DFT results

Crystal, Space group, experiment, Method, Result
MnPO4, "P21/c, monoclinic", -, r2SCAN+U+rVV10, highest magnetic moment on any atom 3.26 μB; magnetization 0.00 T; E(lowest non-FM order) − E(FM) -3 meV per magnetic atom
Li4Fe3AlO8, "R-3m, rhombohedral", -, r2SCAN+U, average volume per atom 9 Å3/atom
MnFeCo4Ge2, "P4/mmm, tetragonal", -, DFT (r2SCAN), highest magnetic moment on any atom 3.31 μB; magnetization 1.39 T; modulus of the electron spin polarization P(EF) 100 %; E(lowest non-FM order) − E(FM) 118 meV per magnetic atom
Nb9Rh, P4/m, -, DFT (PBE), net magnetic moment μ 0.0 μ_B/atom
La3AgSiS7, "P63, hexagonal", -, hybrid DFT (HSE06), formation energy from the elements -1.8 eV per atom
YAsO4, "P4/nbm, tetragonal", "YAsO4 (chernovite, I41/amd): density = 4.866 g/cm³ (single crystal, calculated from X-ray cell)", DFT (r2SCAN), mass density 5.43 g/cm3
NaBiO2, "C2/c, monoclinic", -, hybrid DFT (HSE06), calculated energy gap 1.9 eV
YRu2PtSi2, "Imma, orthorhombic", -, DFT (r2SCAN), formation energy from the elements -0.9 eV per atom